Computed values

Q: What does DLPNO-CCSD(T)/CBS//B3LYP-D4 plus ωB97M-V/SMD solvation with no outer waters and a literature proton hydration energy give for the aqueous-phase reaction BF(OH)2 + H2O → BF(OH)3⁻ + H⁺ (remark: the same calculation in ωB97M-V/SMD missed its lab check; the method's mean absolute error on like measurements is 4.4 log units)?
A: The negative base-10 logarithm of the acid dissociation constant at 25 °C is 7.7.

Q: What does transition-state theory on r²SCAN+rVV10 give for the reaction HfCp(NMe2)3 → Hf(C5H5)(NMe2)2* + NMe2* (HfCp(NMe2)3 = (cyclopentadienyl)tris(dimethylamido)hafnium) at a full inhibitor layer of trimethoxy(propyl)silane (bound by Si(nPr)(OMe)3 → SiC6H15O3* + ½ H2; 1.9 per nm²) on Ru(0001) (clean surface) (surface cell area 1.57 nm², p = 10 Pa) (remark: not checked against measurements; a product has no bond to the surface, and might desorb; the inhibitors move aside, over an unknown barrier; the product can fall back, so it assumes a further step that takes 1 s; with estimated vibrations)?
A: The log10 of net reaction events per site per second at 150 °C, disregarding competing reactions is -33.8, the log10 of net reaction events per site per second at 250 °C, disregarding competing reactions is -31.3 and the log10 of net reaction events per site per second at 350 °C, disregarding competing reactions is -29.5.

Q: What does ωB97X-D3(BJ) give for gaseous Ir(EtCp)(C2H4)⁻ (doublet, anion of: (ethylcyclopentadienyl)(ethylene)iridium)?
A: The zero-point energy is 5.218 eV.

Q: What does PBEsol ΔSCF on r²SCAN geometries give for an N atom (bonded to 6 Ti at 2.09 to 2.12 Å; 4.3 Å into the electrode from the electrode's outer plane) in a stack of monoclinic HfO2(010) between TiN(001) electrodes with 3.7 more O per nm² (remark: atoms' shifts narrowly missed their lab check; one small model of the interface)?
A: The N 1s CEBE (zero at E_F, scale calibrated to one measured line) is 397.37 eV, the XPS binding-energy shift of N 1s referenced to the average line in the electrode's interior is 0.00 eV, the N 1s XPS shift (initial-state part, referenced to the average peak position inside the electrode) is 0.00 eV and the final-state (screening) contribution to the N 1s binding-energy shift, referenced to the electrode-interior average is 0.00 eV.

Q: What does r²SCAN+rVV10 give for CF3 on the Si(100)-(2×1):H surface, one H on every dimer atom (molecular adsorption, coverage 0.85 nm⁻²) (remark: at best metastable, as a reacted form is lower in r2SCAN+rVV10; a bond of the surface opens)?
A: The vacuum level shift ΔE_vac due to adsorption is 0.33 eV and the adsorbate magnetic moment, Hirshfeld spin analysis, magnitude is 0.05 μB.

Task: estimate the PBEsol on rescaled r²SCAN geometries result for a free-standing 0.22 nm thick (110) film of W (space group Im-3m) (1 atomic layer) (remark: not checked against measurements).
Answer: formation energy per atom relative to the parent bulk crystal at 0 K 3.568 eV atom⁻¹ and effective surface energy γ_eff at 0 K (excess energy per nominal area) 4.06 J/m^2

Task: estimate the r²SCAN-D4//ωB97X-D3(BJ) result for the BBr + I⁻ channel of DEA to gaseous BBrI (remark: not checked against measurements).
Answer: 0 K thermochemical limit for the reaction -0.60 eV

Q: What does scalar-relativistic LDA give for an isolated pair of neutral Ne and Ru atoms (lowest electronic state found, relative to the separate atoms) (remark: not checked against measurements)?
A: The interaction energy at a separation of 3 Å is -0.033 eV.

Task: estimate the HSE06 result for a carbon dopant on an oxygen site paired with a hydrogen interstitial defect in m-zirconium oxide (charge 0, spin 1/2, on the O site with 3 Zr at a mean 2.09 Å, about C1 symmetry, nucleus: O with 4 Zr at 2.14 to 2.27 Å, 2.63 Å from the atom with the most spin) (remark: this charge is never the stable one).
Answer: smallest-magnitude principal value of the ¹⁷O hyperfine tensor -3.96 MHz, principal component of A(¹⁷O) with the second-largest magnitude -4.04 MHz, ¹⁷O A-tensor eigenvalue of largest magnitude -16.5 MHz and core-polarization contribution to the ¹⁷O isotropic hyperfine coupling constant 3.16 MHz

Task: estimate the ωB97M-V//ωB97X-D3(BJ) result for H atom loss from gaseous AlHCl to form AlCl (remark: not checked against measurements).
Answer: ΔE_diss(0 K) 1.34 eV

Task: estimate the r²SCAN+rVV10 result for one Mo adatom on strained Ir(111) (ε_xx = ε_yy = +3%) (remark: the program warned about an electronic state).
Answer: hcp-site energy referenced to the fcc site -0.213 eV

Q: What does r²SCAN+rVV10 give for a Zr atom (in Cl2Zr; bonded to 2 Cl, and to 2 O of the surface) of the adsorbed product of the step O-H* + O-ZrCl3* → (O)2ZrCl2* + HCl (earlier: ZrCl4 binds at O-H and loses Cl as HCl) on amorphous SiO2 surface at a coverage of 4.1 OH per nm² (areal coverage of 0.69 per square nanometer) (remark: one small patch, and a learned potential made the glass; the surface is metastable, as it has a lower form; the product may have lower forms)?
A: The shortest Zr–Cl bond is 2.35 angstrom, the length of the longest zirconium–chlorine bond is 2.37 angstrom, the shortest Zr–O bond length to the surface is 1.91 angstrom, the Zr-O bond length to surface (max) is 1.94 angstrom and the height relative to the topmost heavy atom of the surface before adsorption is 0.4 angstrom.

Q: What does r²SCAN give for interstitial Pd in B-Ta2O5 (space group C2/c) (remark: the spin is unsure; a lower state may be missing)?
A: The no. of unpaired electrons for defect charge +4 is 0.0, the no. of unpaired electrons for defect charge +3 is 1, the no. of unpaired electrons for defect charge +1 is 1, the no. of unpaired electrons for defect charge 0 is 0.0, the μ_Pd in the PAW sphere at defect charge state q = +3 is 0.57 μB and the μ_Pd in the PAW sphere at defect charge state q = +1 is 0.72 μB.

Task: estimate the PBE0-D3(BJ) result for gaseous ZrPhCl3.
Answer: Zr-C internuclear separation (center-ligand) 2.168 angstrom, Zr-Cl internuclear separation (center-ligand) 2.331 angstrom, IAO atomic charge at the Zr centre 1.30 e and QTAIM charge on the central Zr 2.32 e

Task: estimate the r²SCAN+rVV10 result for Pca2_1 ZrO2:Sc with 6.25% Sc on the cation sublattice and 1.56% compensating plus 1.56% uncompensated V_O on the O sublattice (stress-free, one SQS (Zr30Sc2O62), homogeneous switching, polar layers become spacers and spacers become polar) (remark: this method missed its lab check; real films switch at far lower fields).
Answer: intrinsic coercive field from max. dE/dP along the path, forward switching 8.2 MV/cm and intrinsic E_c from the steepest slope of the path (backward) 6.8 MV/cm

Q: What does RPBE//rev-vdW-DF2 give for an adsorbed layer of SiH on Si-terminated C54-TiSi2(111) (supercell area of 1.36 nm²) (remark: not checked against measurements; lies above a mixture of thinner and denser layers in rev-vdW-DF2)?
A: The ΔE_f per adsorbate at 4.4 nm^-2 vs. SiH4(g) and H2(g), mean is -0.02 eV.